{"compound": "Ti3Pd3GeSi2", "space_group": "Imm2", "method": "HLE17", "remark": "doubtful", "me* [m_e]": 1.10}
{"compound": "Cs3BiAs6Se12", "space_group": "P-3", "method": "GGA-PBEsol", "me* [m_e]": 0.30}
{"compound": "silicon(IV) oxide (SiO₂)", "space_group": "Cc", "system": "+3% shear strain between [010] and [001]", "method": "HSE", "me* [m_e]": 0.57, "experiment": "SiO2 (amorphous): electron mass 0.5 m_e (film, tunnelling effective mass, thermally grown thin oxide, Fowler-Nordheim tunnelling)"}
{"compound": "AuIS₂", "space_group": "C222₁", "method": "SCAN+rVV10", "me* [m_e]": 0.32}
{"compound": "C₆H₁₆Al₂Cl₄N₂", "space_group": "P-1", "method": "r²SCAN+D3(BJ)", "me* [m_e]": 1.00}
{"compound": "InSH", "space_group": "Pm", "system": "+2% uniaxial strain along [001]", "method": "r²SCAN+D4", "me* [m_e]": 0.32}
{"compound": "C₂KO₆Tl", "space_group": "R-3", "method": "mBEEF", "remark": "doubtful", "me* [m_e]": 1.08}
{"compound": "cinnabar-type mercury(II) selenide", "system": "+3.6% shear strain between [11-20] and [1-100]", "method": "rev-vdW-DF2", "me* [m_e]": 1.23, "experiment": "unstrained HgSe (zinc blende, F-43m): electron mass 0.03 m_e"}
{"compound": "CdCl₁₂Cs₄Sc₂", "space_group": "R-3m", "method": "r²SCAN", "remark": "doubtful", "me* [m_e]": 2.40}
{"compound": "FH₄Na₅", "space_group": "R-3m", "system": "+1% biaxial strain in the (0001) plane, other dimensions held", "method": "vdW-DF", "me* [m_e]": 0.54}
{"compound": "CK₂P₂", "space_group": "C2/m", "method": "GGA-PBEsol", "remark": "doubtful", "me* [m_e]": 1.21}
{"compound": "Cs2RbLaF6", "space_group": "Fm-3m", "method": "BLYP", "me* [m_e]": 0.50}
{"compound": "FGaS", "space_group": "P3m1", "system": "at 1 GPa", "method": "LDA", "me* [m_e]": 0.26}
{"compound": "cubic perovskite cesium trifluorozincate", "method": "HSE", "me* [m_e]": 0.41}
{"compound": "Ag₃HfS₄Tl", "space_group": "P-43m", "method": "BEEF-vdW", "me* [m_e]": 0.52}
{"compound": "post-perovskite CaO₃Pt", "method": "LDA", "me* [m_e]": 1.04}
{"compound": "GaAl3B2N6", "space_group": "P3m1", "system": "at 10 GPa", "method": "optB88-vdW", "remark": "doubtful", "me* [m_e]": 0.71}
{"compound": "Ag2LaSbTe3S", "space_group": "Pm", "system": "on the lattice of Na2LaSbTe3S", "method": "r²SCAN", "me* [m_e]": 0.31}
{"compound": "Ba₃O₉Ti₂Zr", "space_group": "Amm2", "system": "at 12 GPa", "method": "r²SCAN+rVV10", "me* [m_e]": 0.63}
{"compound": "In2Ga3Al3Sb8", "space_group": "P3m1", "method": "r²SCAN", "remark": "doubtful: the gap is so narrow that the bands may be inverted", "me* [m_e]": 0.06}
{"compound": "Al₄As₄TeZn", "space_group": "R3m", "method": "SG4", "me* [m_e]": 0.33}
{"compound": "Ba₃Pd₄SrTe₄", "space_group": "C2", "method": "r²SCAN", "me* [m_e]": 0.19}
{"compound": "C₆H₆N₄O₂", "space_group": "P-1", "system": "-1% biaxial strain in the (100) plane", "method": "HISS", "remark": "doubtful", "me* [m_e]": 2.52}
{"compound": "Ca₃O₆Sc₂", "space_group": "I4/mmm", "method": "GGA-PBEsol", "me* [m_e]": 1.49}